Computed values

| compound | system | method | remark | thermochemical threshold E$_{th}$(0 K) [eV] |
|---|---|---|---|---|
| gas-phase dissociative electron attachment e⁻ + (SiMeCl2)2 → CH3SiCl2SiCl2CH2 + H⁻ | parent molecule: 1,1,2,2-tetrachloro-1,2-dimethyldisilane | r2SCAN-D4//ωB97X-D3(BJ) | not checked against measurements | 3.46 |
| the gas-phase dissociative electron attachment e⁻ + CHF2CN → CHFCN⁻ + F | parent molecule: difluoroacetonitrile | ωB97M-V//ωB97X-D3(BJ) | not checked against measurements | 2.97 |
| gas-phase dissociative ionization e⁻ + Hf(NMe2)3(OEt) → Hf(NMe2)2(OEt)⁺ + NMe2 + 2 e⁻ | - | B2GP-PLYP-D3(BJ)//ωB97X-D3(BJ) | not checked against measurements | 9.49 |
| gas-phase ion-pair formation e⁻ + RuMeF3 → RuF3⁻ + CH3⁺ + e⁻ | - | CCSD(T)//ωB97X-D3(BJ) | not checked against measurements; a ground state's spin is unsure | 8.79 |
| neutral loss of CO on electron ionization of gaseous ZrF$_{4}$(CO) (products: ZrF$_{4}$⁺ + CO + 2 e⁻) | - | ωB97M-V//ωB97X-D3(BJ) | not checked against measurements | 14.08 |
| formation of the SiH$_{3}$⁺/P(SiH$_{3}$)⁻ ion pair in electron collisions with free P(SiH$_{3}$)$_{2}$ molecules | - | CCSD(T)//ωB97X-D3(BJ) | not checked against measurements | 9.32 |
| NH$_{2}$⁻ + SnF$_{2}$ fragmentation channel in DEA to gaseous SnF$_{2}$(NH$_{2}$) | - | CCSD(T)//ωB97X-D3(BJ) | not checked against measurements | 0.29 |
| gas-phase dissociative ionization e⁻ + Ga(tBu)2 → Ga(tBu)⁺ + tBu + 2 e⁻ | - | PBE0-D3(BJ)//ωB97X-D3(BJ) | not checked against measurements | 7.61 |
| the gas-phase dissociative ionization e⁻ + ZnMe(NEt2) → Zn(NEt2) + CH3⁺ + 2 e⁻ | - | ωB97M-V//ωB97X-D3(BJ) | not checked against measurements | 13.05 |
| formation of the SiH$_{3}$CH⁺/H⁻ ion pair (cation rearranged) in electron collisions with free CH$_{2}$SiH$_{3}$ molecules | parent molecule: silylmethyl radical | ωB97M-V//ωB97X-D3(BJ) | not checked against measurements | 10.22 |
| reaction POI(g) + e⁻ → PI⁺(g) + O⁻(g) + e⁻ | - | r2SCAN-D4//ωB97X-D3(BJ) | not checked against measurements | 13.45 |
| reaction POBr(g) + e⁻ → PO⁺(g) + Br⁻(g) + e⁻ | - | PBE0-D3(BJ)//ωB97X-D3(BJ) | not checked against measurements | 8.50 |
| BI$_{2}$ + Cl⁻ channel of DEA to gaseous BClI$_{2}$ | - | ωB97M-V//ωB97X-D3(BJ) | not checked against measurements | 1.47 |
| IrI + I⁻ channel of DEA to gaseous IrI$_{2}$ | - | ωB97M-V//ωB97X-D3(BJ) | not checked against measurements | -0.33 |
| the gas-phase ion-pair formation e⁻ + Ru(CO)4(PMe3) → Ru(CO)3(PMe3)⁻ + CO⁺ + e⁻ | - | B2GP-PLYP-D3(BJ)//ωB97X-D3(BJ) | not checked against measurements | 14.27 |
| neutral loss of NH$_{2}$ on electron ionization of gaseous TaCl$_{3}$(NH$_{2}$) (products: TaCl$_{3}$⁺ + NH$_{2}$ + 2 e⁻) | - | CCSD(T)//ωB97X-D3(BJ) | not checked against measurements | 11.60 |